Computed values

crystal; symmetry; method; result
NaUBr6; C2; r2SCAN+U shifted to the HSE06 gap; "zero-frequency electronic refractive index 1.89; high-frequency relative permittivity 3.58; index of refraction n for 589 nm light 2.00; birefringence Δn at long wavelengths 0.009; refractive-index anisotropy at 589 nm 0.012; constringence 8.3"
CsCdPuTe3; Cmcm, orthorhombic; r2SCAN+rVV10 shifted to the HSE06 gap; "zero-frequency electronic refractive index 2.42; high-frequency relative permittivity 5.86; index of refraction n for 589 nm light 2.68; birefringence Δn at long wavelengths 0.164; refractive-index anisotropy at 589 nm 0.341; direct absorption edge (α = 1 μm⁻¹) 2.29 eV"
CuAlTeSe; I2_12_12_1, orthorhombic; r2SCAN shifted to the HSE06 gap; "zero-frequency electronic refractive index 2.69; high-frequency relative permittivity 7.25; index of refraction n for 589 nm light 2.97; birefringence Δn at long wavelengths 0.013; refractive-index anisotropy at 589 nm 0.023; direct absorption edge (α = 1 μm⁻¹) 1.91 eV"
NaOsOCl4; C2/m, monoclinic; r2SCAN+rVV10 shifted to the HSE06 gap; "zero-frequency electronic refractive index 2.63; high-frequency relative permittivity 6.92; index of refraction n for 589 nm light 4.06; birefringence Δn at long wavelengths 1.040; refractive-index anisotropy at 589 nm 3.908; direct absorption edge (α = 1 μm⁻¹) 1.52 eV"
CuGa2GeO6; P1, triclinic; r2SCAN shifted to the HSE06 gap; "zero-frequency electronic refractive index 1.92; high-frequency relative permittivity 3.67; index of refraction n for 589 nm light 1.95; birefringence Δn at long wavelengths 0.085; refractive-index anisotropy at 589 nm 0.095; constringence 40"
Zn3ScAlO6; R3m, rhombohedral; r2SCAN shifted to the HSE06 gap; "zero-frequency electronic refractive index 1.87; high-frequency relative permittivity 3.49; index of refraction n for 589 nm light 1.90; birefringence Δn at long wavelengths 0.024; refractive-index anisotropy at 589 nm 0.026; constringence 34"
TlMnSn2Cl8; P-1, triclinic; r2SCAN+U+rVV10 shifted to the HSE06 gap; "zero-frequency electronic refractive index 2.16; high-frequency relative permittivity 4.66; index of refraction n for 589 nm light 2.11; birefringence Δn at long wavelengths 0.269; refractive-index anisotropy at 589 nm 0.474; direct absorption edge (α = 1 μm⁻¹) 1.56 eV"
La2MnTiS6; P2_1/c, monoclinic; r2SCAN shifted to the HSE06 gap; "zero-frequency electronic refractive index 2.96; high-frequency relative permittivity 8.76; index of refraction n for 589 nm light 3.73; birefringence Δn at long wavelengths 0.103; refractive-index anisotropy at 589 nm 0.532; direct absorption edge (α = 1 μm⁻¹) 1.88 eV"
K2HoYTe4; P2/m, monoclinic; r2SCAN+rVV10 shifted to the HSE06 gap; "zero-frequency electronic refractive index 2.49; high-frequency relative permittivity 6.18; index of refraction n for 589 nm light 2.77; birefringence Δn at long wavelengths 0.165; refractive-index anisotropy at 589 nm 0.295; direct absorption edge (α = 1 μm⁻¹) 2.92 eV"
NbTeBr3; P2/c, monoclinic; r2SCAN+rVV10 shifted to the HSE06 gap; "zero-frequency electronic refractive index 2.60; high-frequency relative permittivity 6.75; index of refraction n for 589 nm light 2.87; birefringence Δn at long wavelengths 0.253; refractive-index anisotropy at 589 nm 0.447; direct absorption edge (α = 1 μm⁻¹) 1.78 eV"
Re3HS4; C2/m, monoclinic; r2SCAN shifted to the HSE06 gap; "zero-frequency electronic refractive index 3.02; high-frequency relative permittivity 9.10; index of refraction n for 589 nm light 3.37; birefringence Δn at long wavelengths 0.235; refractive-index anisotropy at 589 nm 0.388; direct absorption edge (α = 1 μm⁻¹) 2.42 eV"
Ba2TeS; R-3m; r2SCAN+rVV10 shifted to the HSE06 gap; "zero-frequency electronic refractive index 2.24; high-frequency relative permittivity 5.04; index of refraction n for 589 nm light 2.41; birefringence Δn at long wavelengths 0.012; refractive-index anisotropy at 589 nm 0.003; direct absorption edge (α = 1 μm⁻¹) 2.70 eV"
harmunite (monocalcium ferrite); -; r2SCAN+U shifted to the HSE06 gap; "zero-frequency electronic refractive index 2.20; high-frequency relative permittivity 4.82; index of refraction n for 589 nm light 2.30; birefringence Δn at long wavelengths 0.057; refractive-index anisotropy at 589 nm 0.065; constringence 14"
CsPb2F5; I4/mmm, tetragonal; r2SCAN+rVV10 shifted to the HSE06 gap; "zero-frequency electronic refractive index 1.80; high-frequency relative permittivity 3.25; index of refraction n for 589 nm light 1.84; birefringence Δn at long wavelengths 0.053; refractive-index anisotropy at 589 nm 0.061; constringence 30"
KCrMo2O8; P-3m1; r2SCAN+U shifted to the HSE06 gap; "zero-frequency electronic refractive index 1.92; high-frequency relative permittivity 3.71; index of refraction n for 589 nm light 1.98; birefringence Δn at long wavelengths 0.004; refractive-index anisotropy at 589 nm 0.005; constringence 25"
KErIn2Br6; R3, rhombohedral; r2SCAN+rVV10 shifted to the HSE06 gap; "zero-frequency electronic refractive index 1.97; high-frequency relative permittivity 3.86; index of refraction n for 589 nm light 2.05; birefringence Δn at long wavelengths 0.038; refractive-index anisotropy at 589 nm 0.044; constringence 16"
LaAg2F11; Ibam, orthorhombic; r2SCAN shifted to the HSE06 gap; "zero-frequency electronic refractive index 1.84; high-frequency relative permittivity 3.40; index of refraction n for 589 nm light 2.01; birefringence Δn at long wavelengths 0.277; refractive-index anisotropy at 589 nm 0.375; direct absorption edge (α = 1 μm⁻¹) 2.16 eV"
C12H8Cl2N2O2Os; Pc; r2SCAN+rVV10 shifted to the HSE06 gap; "zero-frequency electronic refractive index 1.90; high-frequency relative permittivity 3.62; index of refraction n for 589 nm light 1.98; birefringence Δn at long wavelengths 0.200; refractive-index anisotropy at 589 nm 0.239; constringence 13"
sodium hexafluorostannate(IV); P4_2/mnm, tetragonal; r2SCAN shifted to the HSE06 gap; "zero-frequency electronic refractive index 1.37; high-frequency relative permittivity 1.89; index of refraction n for 589 nm light 1.38; birefringence Δn at long wavelengths 0.014; refractive-index anisotropy at 589 nm 0.015; constringence 90"
C10H8ClN3O4; P2_1, monoclinic; r2SCAN+rVV10 shifted to the HSE06 gap; "zero-frequency electronic refractive index 1.78; high-frequency relative permittivity 3.18; index of refraction n for 589 nm light 1.84; birefringence Δn at long wavelengths 0.283; refractive-index anisotropy at 589 nm 0.347; constringence 17"
CuFe2(PO4)3; R-3c, rhombohedral; r2SCAN+U shifted to the HSE06 gap; "zero-frequency electronic refractive index 2.71; high-frequency relative permittivity 7.35; index of refraction n for 589 nm light 1.23; birefringence Δn at long wavelengths 0.241; refractive-index anisotropy at 589 nm 0.195; direct absorption edge (α = 1 μm⁻¹) 1.09 eV"
NZP-type CsZP; -; r2SCAN shifted to the HSE06 gap; "zero-frequency electronic refractive index 1.69; high-frequency relative permittivity 2.85; index of refraction n for 589 nm light 1.71; birefringence Δn at long wavelengths 0.029; refractive-index anisotropy at 589 nm 0.030; constringence 50"
RbNaScCl5; C2/c, monoclinic; r2SCAN+rVV10 shifted to the HSE06 gap; "zero-frequency electronic refractive index 1.66; high-frequency relative permittivity 2.77; index of refraction n for 589 nm light 1.69; birefringence Δn at long wavelengths 0.021; refractive-index anisotropy at 589 nm 0.023; constringence 34"
PuTaO6; C2/m, monoclinic; r2SCAN shifted to the HSE06 gap; "zero-frequency electronic refractive index 2.60; high-frequency relative permittivity 6.74; index of refraction n for 589 nm light 2.99; birefringence Δn at long wavelengths 0.038; refractive-index anisotropy at 589 nm 0.081; direct absorption edge (α = 1 μm⁻¹) 2.46 eV"